Computed values

We ran ωB97X-D3(BJ) on gaseous TaCl2(NH2)⁺ (doublet, cation of: amidodichlorotantalum) and found that its vibrational zero-point energy is 0.761 eV, its smallest harmonic wavenumber is 59 1/cm and its highest vibrational frequency in the harmonic approximation is 3582 1/cm. When gaseous Ru(CO)4(NH3)⁺ (doublet, cation of: amminetetracarbonylruthenium) is calculated with ωB97X-D3(BJ), the vibrational zero-point energy is 1.986 eV. We ran ωB97X-D3(BJ) on gaseous SnMe2(iPr)⁺ (singlet, cation of: isopropyldimethyltin) and found that its vibrational zero-point energy is 4.517 eV. When gaseous SeOBr⁻ (triplet, anion of: bromooxoselenium) is calculated with ωB97X-D3(BJ) (remark: a ground state's spin is unsure), the vibrational zero-point energy is 0.071 eV.